Computed values

Ga7Ge4Mn9 [P4mm] by r2SCAN meta-GGA -> V/N 15.1 A^3/atom